Simulation summary

* ZnGeTeO₆ (#149): DFT-r2SCAN mean Bader charge on zinc atoms 1.47 e, mean Bader charge on germanium atoms 2.54 e, mean Bader charge on tellurium atoms 3.43 e, mean Bader charge on oxygen atoms -1.24 e
* ReFeMn₂O₆ (#14): r²SCAN+U mean atomic volume 11 Å^3/atom
* Zr2NS (P63/mmc): DFT-r2SCAN shear modulus G 104 GPa, Young's modulus E 261 GPa, Poisson's ratio ν 0.25, mass density 6.33 g/cc, inverse volume compressibility 177 GPa, universal anisotropy 0.18
* Rh₄Fe₃Mn (#123): DFT-r2SCAN imaginary part of the interband dielectric function at 0.5 eV 6.6, imaginary part of the interband dielectric function at 0.75 eV 15, imaginary part of the interband dielectric function at 1 eV 22, imaginary part of the interband dielectric function at 1.25 eV 23, imaginary part of the interband dielectric function at 1.5 eV 27, imaginary part of the interband dielectric function at 2 eV 31